DFT results

RPBE on r²SCAN geometries predicts that Zn at the C position in dimolybdenum carbide (space group Pbcn) (chemical-potential range limited by precipitation of the pure elements or by vacancies forming spontaneously, without other compounds as competing phases) (remark: not checked against measurements) has a solution energy (Mo-rich, Zn from bulk Zn) of 4.32 eV and a solution energy (C-rich, Zn from bulk Zn) of 4.87 eV.